DFT results

A neutral In interstitial in Sc2InN in R-3m (28-atom cell) was studied in DFT (PBEsol), where its density of states within about 0.4 eV of the Fermi level equals 0.435 states/eV per atom. the Sr2CoCuP2 (11-20) surface in P-6m2 (thickness t = 5.9 Å) was studied in hybrid DFT (HSE06), where its calculated band gap equals 0.91 eV. CsRb2Ag3Sb2 in R-3m was studied in DFT (r2SCAN), where its energy of formation equals -0.44 eV/atom. A neutral Ti-on-Cr antisite in Cr3GaTiSe8 in R3m (26-atom cell) was studied in hybrid DFT (HSE06), where its calculated gap between filled and empty levels equals 0.638 eV, its net spin moment of the cell equals 16 μB and its largest spin moment on one atom equals 3.151 μB. A substitutional Al impurity at the Zn site (site 2 of 4) in BeZn4Se3Te2 in Imm2 (substitution level 1/12) was studied in hybrid DFT (HSE06), where its calculated widest gap near the Fermi level equals 1.908 eV and its calculated gap between filled and empty levels equals 0.000 eV. A neutral Ge vacancy (site 1 of 2) in Zr2Ge in P31m (27-atom cell) was studied in HISS, where its density of states within about 0.4 eV of the Fermi level equals 0.495 states/eV per atom. Within DFT (r2SCAN), a (110)-oriented slab of Sr2AuBi (~8 Å thick) (remark: doubtful: the gap is so narrow that the bands may be crossed or inverted) is found to have a calculated band gap of 0.11 eV. the Ba2SrS3 (10-10) surface in P-3m1 (thickness t = 15.2 Å) was studied in AM05, where its electron affinity equals 1.55 eV. BaHfS3 in Cmcm was studied in PET-OMAD-S (machine-learned potential), where its shear modulus (Hill average) equals 22.60 GPa, its Young's modulus (Hill average) equals 60.03 GPa, its Poisson's ratio (Hill average) equals 0.328, its longitudinal speed of sound in a polycrystal equals 4.056 km/s, its transverse speed of sound in a polycrystal equals 2.052 km/s and its elastic Debye temperature equals 232.7 K. BaCaSnAsP in Cmc21 was studied in DFT (r2SCAN), where its hole mass (harmonic mean over directions) equals 0.332 m_e and its energy of mixing from BaCaSnAs2 and BaCaSnP2 in the Cmc21 structure equals 12.20 meV/atom. Neutral antisite Sr on the Rh sublattice (site 3 of 3) in Sr2Rh4NiSb3 in P-4m2 (cell size N_atoms = 30) was studied in DFT (r2SCAN), where its mean outward shift of the defect site's first shell of neighbours equals 0.472 Å and its largest shift of a host atom equals 0.725 Å. the BaLaNiRuO6 (100) surface in I-4 (thickness t = 11.1 Å) was studied in DFT (PBEsol), where its surface energy equals 1.06 J/m2. HfSi2C3 in Imm2 was studied in DFT (PBEsol), where its lowest optical phonon at the zone centre (negative if imaginary) equals 155.7 cm⁻¹. W substituting for Zn in stannite Cu2ZnGeS4 in I-42m (1 in 4) was studied in DFT (LDA) (remark: doubtful: it includes the strain energy of another functional's geometry), where its substitution energy equals 2.58 eV. RbLiH2Br4 in I222 was studied in PET-MAD-S 1.6 (machine-learned potential), where its bulk modulus equals 12 GPa. The (110) surface of NbNi in P4/mmm (3.8 Å film) was studied in DFT (r2SCAN), where its work function equals 3.92 eV.